Computed values

With PBEsol on HSE06 geometries, we obtain for the Ti interstitial in β-Si3N4 (charge +2, spin 1, about S6 symmetry, nucleus: N with 3 Si at 1.73 to 1.75 Å, 3.25 Å from the atom with the most spin, mean of 6 alike) an isotropic ¹⁴N hyperfine coupling a of 0.80 MHz, an axial ¹⁴N hyperfine coupling b (A∥ = a + 2b) of 0.32 MHz, a quadrupole coupling eQVzz/h of ¹⁴N of -2.02 MHz and a net spin on the atom (in its Voronoi cell) of 0.012 electrons. Calculations on a complex of a Ga vacancy defect and the F interstitial in hexagonal GaN (charge -1, spin 1/2, about C1 symmetry, nucleus: N with 4 Ga at 1.94 to 1.96 Å, 2.92 Å from the atom with the most spin) with DD-PBE0 on HSE06 geometries yield an isotropic ¹⁴N hyperfine coupling a of 5.47 MHz, an axial ¹⁴N hyperfine coupling b (A∥ = a + 2b) of 2.18 MHz, a quadrupole coupling eQVzz/h of ¹⁴N of -0.10 MHz and a net spin on the atom (in its Voronoi cell) of 0.038 electrons. Calculations on a substitutional O impurity at the N site in 2H-AlN (charge 0, spin 1/2, about Cs symmetry, nucleus: N with 4 Al at 1.87 to 1.89 Å, 1.89 Å from the atom with the most spin, mean of 4 alike) with PBEsol on HSE06 geometries (remark: this charge is never the stable one) yield an isotropic ¹⁴N hyperfine coupling a of 31.4 MHz, an axial ¹⁴N hyperfine coupling b (A∥ = a + 2b) of 1.42 MHz, a quadrupole coupling eQVzz/h of ¹⁴N of -0.24 MHz and a net spin on the atom (in its Voronoi cell) of 0.045 electrons. Calculations on a complex of a substitutional F impurity at the O site and a Si vacancy defect in Si2N2O [Cmc21] (charge -2, spin 1/2, about C1 symmetry, nucleus: N with 3 Si at 1.72 to 1.76 Å, 2.63 Å from the atom with the most spin) with HSE06 yield an isotropic ¹⁴N hyperfine coupling a of 9.02 MHz, an axial ¹⁴N hyperfine coupling b (A∥ = a + 2b) of 2.82 MHz, a quadrupole coupling eQVzz/h of ¹⁴N of -2.19 MHz, a field-gradient asymmetry η of 0.07, a net spin on the atom (in its Voronoi cell) of 0.048 electrons and a net s spin on the atom (in its PAW sphere) of 0.004 electrons.